{"compound": "W(110) slab, initially bare, with O surface coverage of 14.2 atoms per square nanometre", "system": "simulation cell with a 0.85 nm² cross-section parallel to the surface", "method": "r²SCAN+rVV10", "remark": "from a provisional projection", "mean ICOHP of the intact back bonds to W before the modification (surface W bonded to 3 O of the added atoms) [eV]": -2.60, "mean ICOHP of the intact back bonds to W after the modification (surface W bonded to 3 O of the added atoms) [eV]": -2.09}